DFT results

When Ba2SrWO6 (space group #12) is calculated with r²SCAN, the net magnetic moment μ is 0.00 μB per atom.
When the Ca/CdZnTe2(001) contact is calculated with r²SCAN, the areal energy density of the interface is -3.21 J/m2.
We ran r²SCAN+rVV10 with HSE06 band edges on rhombohedral PrAlO3(0001) on an orthorhombic AlGaN2(010) [wurtzite (10-10)] substrate (remark: 4f levels left out) and found that its valence band step from AlGaN2 to PrAlO3 is -1.52 eV and its conduction band step from AlGaN2 to PrAlO3 is -0.461 eV.
When fluorite CaF2(111) on a rhombohedral Sb2Te3(0001) substrate is calculated with r²SCAN+rVV10, the work of separation is 0.207 J/m2, the shortest interatomic distance across the interface is 3.25 Å and the interfacial dipole shift is -0.165 eV.
We ran r²SCAN+rVV10 on Ni(111) in contact with BeO(11−20) (remark: this method failed a lab check: a work of adhesion's change between two substrates) and found that its work of separation is 0.900 J/m2, its work of adhesion (limited to the metal's work of cohesion) is 0.900 J/m2 and its wetting angle θ is 129 degrees. Experimentally, Ni on BeO has a work of adhesion of 0.965 J/m² (liquid metal, sessile drop).
When Im-3m Ta(111) on P-6m2 InSe(0001) is calculated with r²SCAN+rVV10 (remark: this method failed a lab check: work of separation), the work of separation is 2.55 J/m2.
When Mg4Zn4TeS7 (space group F-43m) is calculated with DD-r²SCANH with spin-orbit coupling, the energy by which the lowest direct gap exceeds the band gap with the DD-r2SCANH functional is 0.00 eV.
We ran r²SCAN+rVV10 with HSE06 band edges on Pm-3m BaZrO3(100) on Pm-3m SrZrO3(100) and found that its valence band step from SrZrO3 to BaZrO3 is -0.0463 eV and its conduction band step from SrZrO3 to BaZrO3 is -0.216 eV.
When Th4SnO6 (space group #139) (partner: Au(111)) is calculated with PBEsol, the PBEsol-calculated adhesion work with the gold (111) surface is 1.49 J/m2.
When Fm-3m Ag(100) on Im-3 IrP3(100) is calculated with r²SCAN+rVV10 with HSE06 band edges (remark: this method failed a lab check: a barrier's change between two metals on one substrate), the n-type barrier height is 0.899 eV and the p-type barrier height is -0.204 eV.
When rhombohedral NiCl2(0001) on a rhombohedral CrCl3(0001) substrate is calculated with r²SCAN+rVV10 with HSE06 band edges, the valence band step from CrCl3 to NiCl2 is 0.203 eV and the conduction band step from CrCl3 to NiCl2 is 0.525 eV.
When PbHfO4 (space group P2/c) is calculated with HSE06, the calculated minimum direct energy gap is 3.25 eV.